Calculated properties

| Crystal | Case | Theory | Remark | Ge Bader charge (ground state) [e] | Bader charge on Ge in the core-hole state, including the charge of the hole [e] | Adsorbate's uptake of Bader electrons in response to core ionisation (overstates the charge transfer) |
|---|---|---|---|---|---|---|
| bare Ir(111) slab | Ge atom (in GeH; bonded to H, and to 3 Ir of the surface) of reacted GeH4 (split into GeH (on Ir) and 3 × H (on Ir)), surface concentration Γ = 0.98 nm⁻² | r2SCAN on r2SCAN+rVV10 geometries | other products may be lower | 0.83 | 0.53 | 1.22 |